Simulation summary

Formula  System  Theory  Remark  Hirshfeld moment of Pd [μB]  Net spin moment [μB]
one Pd atom on free-standing monolayer 1T-ZrS2 with two S vacancies, one in each face and as close as they can be  at its deepest site  r²SCAN+rVV10  the spin state depends on the k-mesh  0.01  2